In experiments on undoped CdCu2S4Sn (stannite, I-42m), the band gap is 1.24 eV (300 K, direct, average or recommended value). Calculations on a substitutional selenium impurity at the cadmium site in stannite CdCu₂S₄Sn (1 in 4) with revM06 yield a calculated maximum gap around the Fermi energy of 2.883 eV and a calculated energy gap between occupied and unoccupied states of 2.883 eV.